{"formula": "Mo₃NbSe₅Te₃", "sg": "No. 156", "xc": "rVV10", "formation energy from the elements [eV/atom]": -0.5}
{"formula": "InPt₆Cr", "sg": "No. 123", "xc": "PBEsol+SOC", "total magnetic moment per atom [μ_B/atom]": 0.3}
{"formula": "IrRuSc₂", "sg": "No. 225", "xc": "r2SCAN+rVV10", "calculated bandgap energy [eV]": 0.0}
{"formula": "GeCl₃", "sg": "No. 148", "xc": "r2SCAN+D3(BJ)", "mean atomic volume [Å³/atom]": 30}